## Ba2RhPdGa [No. 129], Rb-for-Ba substitution (Rb_Ba) (10-fold site), dopant: Rb, 25%
r²SCAN results
a: 4.492 Å
lattice parameter c: 15.52 Å
average bond length at the dopant site (10 nearest neighbors): 3.691 Å
per-atom volume change ΔV/V_0: 4.431 %